We ran HSE06 on the Pt4Ni5 (100) surface (I4/mmm, #139) (film thickness 7.8 Å) and found that its computed band gap is 0.00 eV.

We ran vdW-DF2 on a (010)-oriented film of FeCo5 (about 10 Å thick, with platinum in place of the outermost cobalt) and found that its computed band gap is 0.00 eV.

When MgAg2SiTe2S2 (C2) is calculated with PBEsol, the formation energy is -0.42 eV/atom.

We ran AM05 on Se incorporated on the B sublattice in niobium diboride (NbB2) (P-3m1, #164) (site fraction 1/36) (remark: doubtful: it includes the strain energy of another functional's geometry) and found that its substitution energy is 7.70 eV.